- CsGaC9Te2 [No. 14]: r2SCAN+rVV10 crystallographic density D_x 3.68 g cm⁻³, energy relative to the most stable decomposition products 44 meV/atom, atomization energy per atom 6.25 eV/atom, DOS at E_F 0.01 per eV per atom